First-principles data

Q: What does ωB97X-D3(BJ) give for the reactant complex of the gas-phase oxidative addition RuCl4 + N2H4 → Ru(NH2)2Cl4 (singlet) (remark: spin-contaminated)?
A: The total Hirshfeld charge on the first reactant's atoms is -0.22 e.

Q: What does HSE06 hybrid DFT give for Os on the Zn site in wurtzite zinc monoxide (charge +1, spin 3/2, about Cs symmetry, nucleus: Zn with 4 O at 1.95 Å, 3.47 Å from the atom with the most spin, mean of 2 alike) (remark: the ground state is unsure)?
A: The quadrupole coupling eQVzz/h of ⁶⁷Zn is 10.4 MHz, the field-gradient asymmetry η is 0.14, the net spin on the atom (in its Voronoi cell) is 0.013 electrons, the net s spin on the atom (in its PAW sphere) is 0.004 electrons, the net p spin on the atom (in its PAW sphere) is 0.005 electrons and the net d spin on the atom (in its PAW sphere) is 0.005 electrons.

Task: estimate the r2SCAN meta-GGA result for an O atom (bonded to 1 In, 2 Ga and 1 Zn; 2.44 Å from the defect) at interstitial H (charge -1; as a hydroxyl; nearest metals In at 2.4 Å, Ga at 2.5 Å, Ga at 2.7 Å, In at 2.8 Å and In at 2.8 Å) in amorphous phase of In-Ga-Zn-O with 1:4:1 cation stoichiometry (remark: such values missed their lab check; a learned potential made the glass; metals trap two of the electrons, and in HSE06 such forms are almost never as stable as charge +1; includes a lasting rearrangement of the glass).
Answer: quadrupole coupling C_Q of ¹⁷O -4.74 MHz and field-gradient asymmetry η 0.14

Task: estimate the r²SCAN molecular dynamics result for one impact of a neutral 50 eV Ar atom on Si(100)-(2×1), with one Cl on each dimer atom (incident at 55° from the normal, on a line that passes 0.91 Å from Cl 1.9 Å above the top and 1.65 Å from Si 1.2 Å below the top, slab at 0 K, depths below the host's highest atom, negative above it) (remark: one trajectory, not a mean).
Answer: depth of the projectile (at 25.9 fs) -3.34 Å, depth of the projectile (at 30.2 fs) -2.98 Å, depth of the projectile (at 37 fs) -2.50 Å, depth of the projectile (at 70.9 fs) -1.28 Å, depth of the projectile (at 131.6 fs) 0.52 Å and depth of the projectile (at 210.2 fs) -1.30 Å